{"compound": "adsorbed oxygen atom on a ruthenium (0001) surface already bearing 2.5 acetylacetonate groups per square nanometer", "system": "1.59 nm² cell, acac: acetylacetonate", "method": "r²SCAN+rVV10//rev-vdW-DF2", "remark": "the same calculation in rev-vdW-DF2 missed its lab check on clean surfaces", "formation energy (against H2O(g) and H2(g)) [eV]": -0.54}